DFT results

- BaPdH3 (I4/mcm): DFT (PBEsol) atomic volume 12.4 Å³/atom